DFT results

We ran transition-state theory on PBEsol on a single Zr adatom on bare Si(100), with buckled dimers (p(2×2)) (remark: the same calculation in r2SCAN+rVV10 missed its lab check on barriers; the prefactor is assumed, and may be tenfold off) and found that its adatom hop rate per path along the easy diffusion direction at 25 °C is 2.4e-20 s⁻¹, its adatom hop rate per path along the easy diffusion direction at 100 °C is 9.7e-14 s⁻¹, its adatom hop rate per path along the easy diffusion direction at 250 °C is 3.6e-06 s⁻¹ and its adatom hop rate per path along the easy diffusion direction at 400 °C is 0.061 s⁻¹.
When SiF<sub>2</sub>(OH)<sub>2</sub> → SiF(OH)<sub>2</sub> + F (gas phase) is calculated with CCSD(T)//ωB97X-D3(BJ) (remark: not checked against measurements), the BDE(0 K) is 7.11 eV.
We ran transition-state theory on ωB97M-V//r²SCAN+rVV10 on the reaction GeH4(g) + Cl* → H* + GeH3Cl(g) (exchange with a surface group; the two bonds swap partners) at a surface Ge atom next to Ge on Cl-covered Si(001)-2×1 (2.36 nm² cell) (remark: not checked against measurements) and found that its log10 r (r in s⁻¹ per free site), from the gas phase at 1 Torr and 400 °C is -7.1, its log10 r (r in s⁻¹ per free site), from the gas phase at 1 Torr and 600 °C is -4.8, its log10 r (r in s⁻¹ per free site), from the gas phase at 1 Torr and 800 °C is -3.3 and its log10 r (r in s⁻¹ per free site), from the gas phase at 1 Torr and 1000 °C is -2.2.
We ran B2GP-PLYP-D3(BJ)//ωB97X-D3(BJ) on gaseous C2HF5 (name: pentafluoroethane) and found that its vertical ionization potential is 13.48 eV and its adiabatic ionization potential is 11.99 eV.
We ran r²SCAN+rVV10 on the reaction Si-O + H2S → Si-SH + H-O of one molecule with one Si-O bond in Si<sub>27</sub>C<sub>18</sub>O<sub>45</sub>H<sub>54</sub> model of organosilicate glass (SiCOH) with a methyl-to-silicon ratio of 2:3 (at one 1.63 Å bond picked for a low transition state, with the attacked Si bonded to 4 O, and the leaving O to 2 Si at an angle of 126° to the bond) (remark: not checked against measurements; the glass is a bond-switching model) and found that its insertion energy of the intact molecule from the gas phase to a site beside the bond in the empty glass is -0.38 eV.
We ran HSE06 ΔSCF on a Si atom (bonded to 3 Si at 2.35 to 2.41 Å; 0.0 Å from the defect's centre; 0.9 Å into the Si from the interface) at a Si dangling bond (backed by three Si, a model of the Pb1 centre) (charge -1; 0.9 Å into the Si from the interface) in a stack of (001)Si/SiO<sub>2</sub> structure (model no. 2) (remark: atoms' shifts narrowly missed their lab check; one small model of the interface; the frozen core made Si's shifts 12% too large in test molecules) and found that its defect-induced shift in the Si 2p binding energy of the same atom is -1.70 eV.
We ran ωB97X-D3(BJ) on the homogeneous gas-phase silylation step TiBr<sub>4</sub> + SiH<sub>4</sub> → Ti(SiH<sub>3</sub>)Br<sub>3</sub> + HBr and found that its entropy change of the reaction at 298 K and 1 bar is 23.3 J/(mol K) and its vibrational zero-point term in Δ<sub>r</sub>H is -3.9 kJ/mol.
When an O atom (neighbours Zn at 1.95 Å (which has 4 O), In at 2.11 Å (5 O), In at 2.18 Å (5 O), Zn at 2.21 Å (5 O); 2.82 Å from the defect) at an O vacancy (charge +2; the missing O was bonded to 1 In and 3 Zn; nearest metals Zn at 2.4 Å, Zn at 2.4 Å, Zn at 2.4 Å, In at 2.6 Å and Zn at 3.1 Å) in a-InGaZnO (In:Ga:Zn = 1:1:4) (1 eV broadening, energy scale calibrated to ZnO's measured peak) is calculated with r²SCAN with a full core hole (remark: such values missed their lab check; a learned potential made the glass; includes a lasting rearrangement of the glass), the O K-edge absorption onset at a cross section of 0.25 Mb is 531.28 eV, the centroid energy of the O K-edge absorption spectrum between 528 and 548 eV is 538.30 eV, the photon energy of the 1st of 4 absorption maxima at the oxygen K edge is 532.7 eV, the O K-edge NEXAFS peak energy (2nd peak out of 4) is 537.6 eV, the energy of the 3rd of 4 peaks in the O K-edge XAS spectrum is 540.1 eV and the O K-edge NEXAFS peak position (4th of 4) is 544.3 eV.
When the gas-phase dissociation HCOOMe⁻ (in loosely held pieces) → CH2OCHO + H⁻ (parent molecule: methyl formate) is calculated with ωB97M-V//ωB97X-D3(BJ) (remark: not checked against measurements; the ion is at best metastable), the D(0 K) is 3.23 eV.
When the reaction Na-O + H2O → Na-OH + H-O of one molecule with one Na-O bond in amorphous phase of Na<sub>2</sub>Si<sub>2</sub>O<sub>5</sub> (mean over 3 typical bonds) is calculated with rev-vdW-DF2 on r²SCAN+rVV10 geometries (remark: barely checked against measurements; a learned potential made the glass; probably about 0.2 eV too low, to judge by coupled cluster on molecules; the search is unsure in glasses with a metal; many such bonds gave no path; at some sites the attacked bond doesn't fully break), the transition state energy E<sub>TS</sub> (referenced to the free gas and pristine glass) is 0.74 eV.
We ran transition-state theory on optB88-vdW//r²SCAN+rVV10 (no better than guessing on published processes) on the initial uptake of (1-ethyl-1,4-cyclohexadiene)(ethylbenzene)ruthenium after the inhibitor ethanol (100 Pa; a layer with a one-molecule gap in each cell wherever it stays) on bare TiN(100) surface versus an amorphous SiO<sub>2</sub> surface with 4.1 OH per nm² (precursor at 10 Pa) (remark: r2SCAN+rVV10 missed its lab check on sticking probabilities; first steps on ideal surfaces, not a film's selectivity; one patch of a glass that a learned potential made; the reference surface relaxed to a lower form; the slab has a lower form; this approach missed its lab check on selectivity; uptake on SiO2 is rough; uptake on TiN(100) may be too low) and found that its lg of the uptake rate on TiN(100) relative to that on SiO<sub>2</sub>, at 150 °C is -42.5.
When a Ge DB (Ge_2Si back-bonded) near SiO<sub>2</sub>/relaxed Si<sub>0.25</sub>Ge<sub>0.75</sub>(001) (0.5 Å into the Si0.25Ge0.75 from interface 2, total charge 0, reaction: Ge• + H2 → Ge-H + H) is calculated with r²SCAN+rVV10 (remark: one path at one site in one model; the released atom ends up bonded, not free; the same calculation in HSE06 missed its lab check), the back-reaction barrier, E<sub>b</sub>,rev is 0.91 eV.
When the reaction In-O + H2O → In-OH + H-O of one molecule with one In-O bond in amorphous phase of InGaZnO<sub>4</sub> (at one 2.12 Å bond picked for a low transition state, with the attacked In bonded to 6 O, and the leaving O to 1 Zn and 2 In at angles of 116° and 138° to the bond) is calculated with r²SCAN+rVV10 (remark: this method missed its lab check on reaction energies; a learned potential made the glass; other bonds change too; the search is unsure in glasses with a metal; the attacked bond doesn't fully break), the ΔG<sub>r</sub> (T = 25 °C, p<sub>i</sub> = 1 bar for every gas) is 0.03 eV, the ΔG<sub>r</sub> (T = 400 °C, p<sub>i</sub> = 1 bar for every gas) is 0.67 eV and the ΔG<sub>r</sub> (T = 900 °C, p<sub>i</sub> = 1 bar for every gas) is 1.48 eV.
When the reaction NH2* + pyrrole → NC4H4* + NH3 on a-Si<sub>3</sub>N<sub>4</sub> surface bearing 4.3 NH<sub>2</sub> groups and 4.3 NH groups per nm² (1.16 nm² cell) is calculated with ωB97M-V//r²SCAN+rVV10 (remark: r2SCAN+rVV10 missed its lab check on barriers; its edge-sharing tetrahedra may be unusually reactive; one patch of a glass that a learned potential made; the slab has a lower form), the ΔE‡ (from the adsorbed state) is 1.60 eV and the E<sub>TS</sub> relative to the separated reactants is 0.80 eV.
When the vapor-phase conversion of MoBr<sub>4</sub> and SiH<sub>3</sub> into MoBr<sub>3</sub> and SiH<sub>3</sub>Br by an abstraction mechanism is calculated with transition-state theory with Eckart tunneling on ωB97M-V//ωB97X-D3(BJ) (remark: not checked against measurements; in ωB97M-V at 300 °C it's limited by collisions, so only an upper bound; overstated, as the saddle lies below the reactants), the base-10 logarithm of the high-pressure-limit probability of reaction per collision at 100 °C is 0.0, the base-10 logarithm of the high-pressure-limit probability of reaction per collision at 200 °C is 0.0, the base-10 logarithm of the high-pressure-limit probability of reaction per collision at 300 °C is 0.0 and the base-10 logarithm of the high-pressure-limit probability of reaction per collision at 400 °C is -0.1.
When Mn at the Σ7 (111) twist grain boundary in fcc Cu (substituting for Cu, 2.58 solute atoms per nm²) is calculated with DFT (LDA) (remark: the solute changed the boundary's structure), the m_Mn, magnetic moment of the Mn solute is 3.38 μB.